Computed values

At the r²SCAN+rVV10 level, rhombohedral HfH2Te (space group R3m, No. 160) (gap: HSE06, wavelength: 1550, thickness: 500) shows a theoretical Kane energy parameter of the lowest vertical band-to-band transition of 3.28 eV.
At the r²SCAN level, Mg3MoO6 (space group R-3) shows a theoretical Kane energy parameter of the lowest vertical band-to-band transition of 0.00 eV.
According to r²SCAN, orthorhombic Cs2Te2 (space group Pbam, No. 55) (gap: HSE06, wavelength: 589, thickness: 500) has a theoretical Kane energy parameter of the lowest vertical band-to-band transition of 0.00 eV.
According to r²SCAN+U+rVV10, MoBr2Cl3 (space group P-1) has a theoretical Kane energy parameter of the lowest vertical band-to-band transition of 0.05 eV and a theoretical absorption onset offset E_onset − E_g of 0.12 eV.
According to r²SCAN, orthorhombic Ba2In2O5 (space group Ima2, No. 46) has a theoretical Kane energy parameter of the lowest vertical band-to-band transition of 0.00 eV.
At the r²SCAN+rVV10 level, tetragonal Mg2HgZnS4 (space group I-42m, No. 121) shows a theoretical Kane energy parameter of the lowest vertical band-to-band transition of 5.66 eV.
According to r²SCAN+rVV10, AsS2 (space group P21) has a theoretical Kane energy parameter of the lowest vertical band-to-band transition of 0.58 eV and a theoretical absorption onset offset E_onset − E_g of 0.28 eV.
According to r²SCAN+rVV10, chalcopyrite MgGeAs2 has a theoretical Kane energy parameter of the lowest vertical band-to-band transition of 4.42 eV.
At the r²SCAN+rVV10 level, tetragonal Al2SbAs (space group I-42d, No. 122) shows a theoretical Kane energy parameter of the lowest vertical band-to-band transition of 0.00 eV.
At the r²SCAN+U level, AgCu6VMo5O24 (space group P1) shows a theoretical Kane energy parameter of the lowest vertical band-to-band transition of 0.03 eV, a theoretical absorption onset offset E_onset − E_g of 0.02 eV, a Δn at 589 nm of 0.174 and a RI at 589 nm of 2.42.
At the r²SCAN level, tetragonal Nd2CdO2Se2 (space group P42/nmc, No. 137) (remark: 4f levels left out) shows a theoretical Kane energy parameter of the lowest vertical band-to-band transition of 4.30 eV.
At the r²SCAN+rVV10 level, CuMgInTe3 (space group Cm) shows a theoretical Kane energy parameter of the lowest vertical band-to-band transition of 1.65 eV.
At the r²SCAN+rVV10 level, tetragonal Mg2HgCdSe4 (space group I-42m, No. 121) shows a theoretical Kane energy parameter of the lowest vertical band-to-band transition of 6.38 eV.
According to r²SCAN, orthorhombic NaInSn2 (space group P212121, No. 19) has a theoretical Kane energy parameter of the lowest vertical band-to-band transition of 2.18 eV.
At the r²SCAN+U level, wolframite-type MnMoO4 (gap: HSE06, wavelength: 365, thickness: 500) shows a theoretical Kane energy parameter of the lowest vertical band-to-band transition of 0.13 eV.
At the r²SCAN level, monoclinic In3GaN4 (space group Cm, No. 8) shows a theoretical Kane energy parameter of the lowest vertical band-to-band transition of 2.55 eV.
At the r²SCAN level, monoclinic Ba2Si3O8 (space group P21/c, No. 14) (gap: HSE06, wavelength: 589, thickness: 500) shows a theoretical Kane energy parameter of the lowest vertical band-to-band transition of 0.39 eV.
At the r²SCAN level, orthorhombic LaScO3 (gap: HSE06, wavelength: 589, thickness: 500) shows a theoretical Kane energy parameter of the lowest vertical band-to-band transition of 0.40 eV.
At the r²SCAN level, orthorhombic YInN2 (space group Pna21, No. 33) shows a theoretical Kane energy parameter of the lowest vertical band-to-band transition of 0.11 eV.
According to r²SCAN, triclinic TaTe4I (space group P-1, No. 2) has a theoretical Kane energy parameter of the lowest vertical band-to-band transition of 0.14 eV.
At the r²SCAN level, orthorhombic BiScO4 (space group Cmmm, No. 65) shows a theoretical Kane energy parameter of the lowest vertical band-to-band transition of 0.00 eV.
According to r²SCAN, InAl2N3 (space group Cmc21) has a theoretical Kane energy parameter of the lowest vertical band-to-band transition of 3.06 eV.
At the r²SCAN+U level, delafossite CuFeO2 shows a theoretical Kane energy parameter of the lowest vertical band-to-band transition of 0.30 eV, a theoretical absorption onset offset E_onset − E_g of 0.23 eV, a Δn at 589 nm of 0.281 and a RI at 589 nm of 2.88.
According to r²SCAN, HfGeO4 (space group I41/a) has a theoretical Kane energy parameter of the lowest vertical band-to-band transition of 0.05 eV.